Compound & Space group & System & Functional & Result \\
\hline
α-TeO$_{2}$ & P4$_{1}$2$_{1}$2 & Te-site Sb & the study of a defect (r2SCAN, against HSE06's band edges, with one trapped carrier's self-interaction removed) & defect's formation energy in mid-gap, under the growth that favours it 0.54 eV \\
LiPtRhO$_{4}$ & P2$_{1}$/m & O-site N & the study of a defect (r2SCAN, against HSE06's band edges, with one trapped carrier's self-interaction removed) & defect's formation energy in mid-gap, under the growth that favours it 2.21 eV \\
HgAl$_{2}$F$_{6}$ & Fd$\bar{3}$m & H interstitial & the study of a defect (r2SCAN+rVV10, against HSE06's band edges) & defect's formation energy in mid-gap, under the growth that favours it 2.43 eV \\
h-GaTe & - & H interstitial & the study of a defect (r2SCAN+rVV10, against HSE06's band edges) & defect's formation energy in mid-gap, under the growth that favours it 1.52 eV \\
AgZn2AlTe4 & I-4 & interstitial H & the study of a defect (r2SCAN, against HSE06's band edges) & defect's formation energy in mid-gap, under the growth that favours it 1.93 eV \\
Bi3SeBr7 & P3m1 & Pb on Bi's site & the study of a defect (r2SCAN+rVV10, against HSE06's band edges, with one trapped carrier's self-interaction removed) & defect's formation energy in mid-gap, under the growth that favours it 0.91 eV \\
Hf$_{3}$SiO$_{8}$ & P$\bar{4}$3m & Na interstitial & the study of a defect (r2SCAN, against HSE06's band edges, with one trapped carrier's self-interaction removed) & defect's formation energy in mid-gap, under the growth that favours it 2.42 eV; mid-gap cost of interstitial Na from its element 1.57 eV \\
chalcopyrite CuBTe$_{2}$ & - & H interstitial & the study of a defect (r2SCAN+rVV10, against HSE06's band edges) & defect's formation energy in mid-gap, under the growth that favours it 0.91 eV \\